At the hybrid DFT (HSE06) level, a Ba–Li defect pair (Ba(Hf)–Li(i)) in monoclinic hafnium oxide (charge 0, spin 1/2, about C1 symmetry, nucleus: Ba with 8 O at 2.37 to 3.21 Å, part of the defect, 4.41 Å from the atom with the most spin) (remark: this charge is never the stable one; the isotropic part lacks core polarization) shows a principal ¹³⁷Ba hyperfine value (smallest in size) of 30.6 MHz, a principal ¹³⁷Ba hyperfine value (middle in size) of 30.9 MHz and a principal ¹³⁷Ba hyperfine value (largest in size) of 81.1 MHz.